Computed values

According to DFT-r2SCAN, LaPdAs (P63/mmc) has an enthalpy of formation of -1.40 eV per atom.